- K + Ba system (two neutral atoms in free space), minimum-energy electronic state among those found: scalar-relativistic r2SCAN ΔE from the lowest to the next-lowest electronic configuration found at R = 1.1 Å 0.82 eV, ΔE from the lowest to the next-lowest electronic configuration found at R = 1.2 Å 0.17 eV, ΔE from the lowest to the next-lowest electronic configuration found at R = 1.3 Å 0.05 eV, ΔE from the lowest to the next-lowest electronic configuration found at R = 1.4 Å 0.01 eV, ΔE from the lowest to the next-lowest electronic configuration found at R = 1.5 Å 0.32 eV, ΔE from the lowest to the next-lowest electronic configuration found at R = 1.6 Å 0.26 eV
- Li + B system (two neutral atoms in free space), minimum-energy electronic state among those found: scalar-relativistic r2SCAN ΔE from the lowest to the next-lowest electronic configuration found at R = 1.5 Å 0.56 eV, ΔE from the lowest to the next-lowest electronic configuration found at R = 1.6 Å 0.23 eV, ΔE from the lowest to the next-lowest electronic configuration found at R = 1.8 Å 0.20 eV